inverse spinel NiGa2O4 [Imma], nitrogen-for-oxygen substitution (next to 3 Ga and 1 Ni), 1 in 16 by N12 (remark: not the ground state; doubtful: it includes the strain energy of another functional's geometry) → substitution energy 3.59 eV
VF3 [Pm-3m] by GGA-PBEsol → electronic DOS in a window of about ±0.4 eV centered on the Fermi energy 0.589 states/eV per atom, spin polarization ratio near the Fermi energy 99.97 %, largest atomic spin magnetic moment 1.609 Bohr magnetons
MgGeNb2O8 [Cm], titanium-for-niobium substitution (site 2 of 2), 1 in 8 by GGA-PBEsol (remark: doubtful) → total magnetic moment per cell 0.973 Bohr magnetons
Nb8Ni3Pt [I4mm] by vdW-DF3-opt2 → electronic DOS in a window of about ±0.4 eV centered on the Fermi energy 0.885 states/eV per atom, mixing enthalpy with respect to P4/nmm Nb2Pt and P4/nmm Nb2Ni -1.203 meV atom⁻¹
Mg4Pt5Cu [P4/mmm] by GGA-PBEsol (remark: without LO-TO splitting) → maximum zone-center phonon frequency (no LO-TO splitting) 324 1/cm
ordered Sc0.625Al0.375N [P4mm], neutral aluminum-site vacancy (site 2 of 2), 32-atom cell by GGA-PBEsol (remark: doubtful) → total magnetic moment per cell 0.999 Bohr magnetons
Hf2NbC3 [I4/mmm], neutral hafnium-site vacancy, 30-atom cell by GGA-PBEsol → electronic DOS in a window of about ±0.4 eV centered on the Fermi energy 0.264 states/eV per atom
SrPtSb [P-6m2], neutral H interstitial, 24-atom cell, from the pure elements by LAK (remark: doubtful: it includes the strain energy of another functional's geometry) → defect formation enthalpy ΔHf 0.28 eV
(1 0 0)-oriented K4AgCl5 surface [I4], 14.3 Å film by r²SCAN → γ_surf 0.20 J/m^2
(0 0 1)-oriented CoNi4 surface [I4/m], 6.9 Å film by GGA-PBEsol → electronic DOS in a window of about ±0.2 eV centered on the Fermi energy 1.436 states/eV per atom, spin polarization ratio near the Fermi energy -80.60 %, largest atomic spin magnetic moment 1.947 Bohr magnetons
DyAgPb [P63mc] by HISS → electronic DOS in a window of about ±0.2 eV centered on the Fermi energy 0.109 states/eV per atom, spin polarization ratio near the Fermi energy 35.50 %, largest atomic spin magnetic moment 5.057 Bohr magnetons
Sc8As4SbPSe2 [C2/m] by r²SCAN → calculated energy gap 0.00 eV
NiAgAl3 [R3m], (11-20) surface, 4.2 Å film by HSE (remark: doubtful: the cells may differ in a second way, such as a distortion that only some of them made, so their differences needn't come from the stated change) → electronic DOS in a window of about ±0.2 eV centered on the Fermi energy 0.469 states/eV per atom
HgZn5Se3Te3 [Cm], I substituting for Te (site 2 of 3), 1 in 9 by HSE → calculated width of the largest electronic gap close to EF 1.300 eV, calculated ε(lowest unoccupied) − ε(highest occupied) 0.000 eV
ordered GaP0.125As0.875 [I-42m], germanium-for-gallium substitution (next to 3 As and 1 P), 1 in 16 by r²SCAN (remark: doubtful) → substitution energy 1.67 eV
Y3Sc3IrTe2 [P31m], neutral nitrogen interstitial, 27-atom cell by r²SCAN → maximum atomic displacement in the host lattice 0.291 Å
(11-20)-oriented Mg2Cd3SSe4 surface [R3m], 8.4 Å film by r²SCAN → E_vac − E_VBM 6.19 eV
Mo6IrPt [Pm-3], neutral antisite iridium on the platinum sublattice, 32-atom cell, from the pure elements by r²SCAN → defect formation enthalpy ΔHf -0.05 eV
SrCuNiP2 [I-4m2] by PBEsol+DMFT → largest persistent d-electron local moment in the paramagnet 0.066 Bohr magnetons, largest unscreened (instantaneous) d-shell local moment 0.954 Bohr magnetons
Ba6GaSb2 [P31m], neutral boron interstitial, 27-atom cell, from the pure elements by SevenNet-0 (machine-learned potential) → defect formation enthalpy ΔHf 1.13 eV
RhPt2Zn4 [I4/mmm], neutral N interstitial, 28-atom cell by r2SCAN+D3(BJ) → electronic DOS in a window of about ±0.4 eV centered on the Fermi energy 0.283 states/eV per atom
TaNbSn4 [I4/mcm], Pb substituting for Sn, 1 in 16 by r²SCAN → electronic DOS in a window of about ±0.4 eV centered on the Fermi energy 0.526 states/eV per atom
YbPb [P4/mmm], (101) surface, 5.5 Å film by r2SCAN+D3(BJ) → vacuum work function 3.43 eV
TiMo5N6 [I4/mmm] by MACE-MPA-0 (machine-learned potential) → G_VRH 88.81 GPa, VRH Young's modulus 235.9 GPa, highest Γ-point phonon frequency of the simulation cell 568.6 1/cm, mixing enthalpy with respect to Pm-3m MoN and Pm-3m TiN -41.00 meV atom⁻¹, isotropic Poisson ratio (VRH) 0.328, isotropic aggregate VP 7.010 km/s